## single Co adatom on Ru(0001) covered by one pseudomorphic Cu layer
RPBE results
remark: the same calculation in r2SCAN+rVV10 missed its lab check on metal adatoms; the added element's arrangement is assumed
adatom adsorption energy, E_ads = E(slab+atom) − E(slab) − E(atom): -2.484 eV

## single Cu adatom on Cu(111) with the in-plane lattice expanded by 3% in both directions
RPBE results
remark: the same calculation in r2SCAN+rVV10 missed its lab check on metal adatoms
adatom adsorption energy, E_ads = E(slab+atom) − E(slab) − E(atom): -2.281 eV

## single Mo adatom on W(110) with Bi in a quarter of its top layer
RPBE results
remark: the same calculation in r2SCAN+rVV10 missed its lab check on metal adatoms; the adatom is metastable, as it's lower once it enters or rearranges the surface; the added element's arrangement is assumed
adatom adsorption energy, E_ads = E(slab+atom) − E(slab) − E(atom): -3.942 eV

## single Ru adatom on Mo(110) covered by one pseudomorphic Pd layer
GGA-PBEsol results
remark: the same calculation in r2SCAN+rVV10 missed its lab check on metal adatoms; the added element's arrangement is assumed
adatom adsorption energy, E_ads = E(slab+atom) − E(slab) − E(atom): -4.285 eV